Task: estimate the HSE06 hybrid DFT result for H10K4Mg3 in I4/mmm, #139.
Answer: theoretical Eg^dir 4.80 eV and theoretical electronic band gap Eg with SOC included 4.12 eV

Q: What does r2SCAN meta-GGA give for CoPtW in Imm2, #44?
A: The theoretical electronic band gap Eg with SOC included is 0.00 eV.

Task: estimate the r2SCAN+rVV10 result for C24H20N2O10 in P1, #1.
Answer: electron mass 2° off the a-axis 1.6 m0

Q: What does r2SCAN meta-GGA give for InMg3Sn in P21/m, #11?
A: The g(EF) is 0.37 per eV per atom.

Q: What does r2SCAN meta-GGA give for CoS2Sb in R-3m, #166?
A: The Bader volume averaged over Co sites is 9.1 Å^3, the Bader volume averaged over Sb sites is 27.4 Å^3 and the Bader volume averaged over S sites is 19.7 Å^3.

Task: estimate the r2SCAN meta-GGA result for Ag4Ca2In3 in P-3m1, #164.
Answer: interband imaginary permittivity ε″ at 3 eV 7.3 and interband imaginary permittivity ε″ at 5 eV 4.2

Q: What does r2SCAN meta-GGA give for WCrRhIr in Pmmm?
A: The W 5d orbital occupancy per atom is 4.8, the barycentre of the filled part of the W 5d band referenced to the Fermi energy is -3.36 eV, the Cr 3d orbital occupancy per atom is 5.0, the barycentre of the filled part of the Cr 3d band referenced to the Fermi energy is -2.17 eV, the Rh 4d orbital occupancy per atom is 8.2 and the barycentre of the filled part of the Rh 4d band referenced to the Fermi energy is -3.43 eV.

Q: What does HSE06 hybrid DFT give for BiRuSb in P21/c, #14?
A: The theoretical band gap is 0.34 eV.

Q: What does r2SCAN+rVV10 give for Ba5BiP2 in I4/mcm, #140?
A: The magnetization M is 0.12 μ_B/atom.

Q: What does r2SCAN shifted to the HSE06 gap give for LiRaCuF6 in P312?
A: The n(E ⊥ c) at 589 nm is 1.58 and the real part of the refractive index for E ∥ c at 589 nm is 1.59.

Task: estimate the r2SCAN meta-GGA result for GeNi3Zn2 in Cmmm, #65.
Answer: shortest Ni–Ge bond length 2.38 angstrom and shortest Ni–Zn bond length 2.49 angstrom

Q: What does r2SCAN+rVV10 give for C12H36Br8N6O2Pd3 in P-1, #2?
A: The conduction-band effective mass along a is 1.3 m0 and the effective mass of electrons at an angle of 9° to [01−1] is 16 m0.

Task: estimate the r2SCAN+U shifted to the HSE06 gap result for ZnCoO(PO4) in P-1.
Answer: direct absorption edge (α = 1 μm⁻¹) 3.08 eV, theoretical optical absorption onset relative to Eg 0.02 eV, direct absorption edge (α = 10 μm⁻¹) 3.16 eV, α at 589 nm (direct transitions only) 0.00 per μm and ideal PCE at 0.5 μm absorber thickness (direct transitions only) 3.6 %

Task: estimate the r2SCAN meta-GGA result for Ca4Ga3Pt in Pmm2, #25.
Answer: g(EF) 0.56 per eV per atom

Task: estimate the r2SCAN+U result for Ba2CoTiO6 in C2/m.
Answer: G 52.0 GPa, E 137 GPa, Poisson's coefficient ν 0.31, ρ 5.95 g/cc, bulk modulus of elasticity 122 GPa and AU 1.5

Q: What does r2SCAN+rVV10 give for BiK7O2 in Cmmm, #65?
A: The O 2p orbital occupancy per atom is 5.4 and the occupied O 2p band centre relative to the VBM is -1.48 eV.

Q: What does r2SCAN meta-GGA give for Ge2RhSrZn in I-4m2, #119?
A: The interband imaginary permittivity ε″ at 0.5 eV is 55, the interband imaginary permittivity ε″ at 0.75 eV is 31, the interband imaginary permittivity ε″ at 1 eV is 18, the interband imaginary permittivity ε″ at 1.25 eV is 11, the interband imaginary permittivity ε″ at 1.5 eV is 10 and the interband imaginary permittivity ε″ at 2 eV is 8.5.

Task: estimate the r2SCAN meta-GGA result for HfCoCuAl in P-3m1.
Answer: cell volume per atom 14.7 A^3/atom

Task: estimate the r2SCAN meta-GGA result for Ag4Al7Ca3 in C2/m, #12 (remark: metallic, and in good metals electrons carry most of the heat).
Answer: κel at room temperature from the Wiedemann–Franz relation 27 W/mK, ratio of bulk to shear moduli (K/G) 1.93, longitudinal sound velocity 5.19 km/s, vt 2.88 km/s, Debye-averaged speed of sound 3.20 km/s, Debye temperature 351 K and minimum lattice contribution to the thermal conductivity 0.83 W/mK

Q: What does HSE06 hybrid DFT give for Au2ORb4 in I4/mmm, #139?
A: The theoretical Eg^dir is 1.39 eV, the theoretical electronic band gap Eg with SOC included is 1.25 eV and the theoretical smallest direct gap including spin–orbit coupling (SOC) is 1.34 eV.

Q: What does r2SCAN meta-GGA give for La3NiSn in P63/mmc, #194?
A: The volume-specific absorption cross-section σ_abs/V of a small sphere in H₂O (400–700 nm) is 16 μm²/μm³ and the volume-specific absorption cross-section σ_abs/V of a small sphere in H₂O (700–1350 nm) is 5.5 μm²/μm³.

Task: estimate the r2SCAN+U result for Cl6CsTl2U in R3, #146.
Answer: theoretical Eg^dir 2.32 eV and theoretical electronic band gap Eg with SOC included 1.60 eV

Task: estimate the r2SCAN meta-GGA result for MoV4W4 in I4/mmm, #139.
Answer: closest V–V contact distance 2.63 angstrom, closest W–W contact distance 2.65 angstrom and shortest W–Mo bond length 2.69 angstrom

Task: estimate the r2SCAN meta-GGA result for PdPt14W in P4/mmm, #123.
Answer: worst-axis ρ0λ 9.25 ×10⁻¹⁶ Ω m²